r2SCAN, harmonic gives Ti2AlC MAX phase [P63/mmc] (element: Al) an RMS displacement of Al along one axis at 298 K (r2SCAN) of 0.086 angstrom.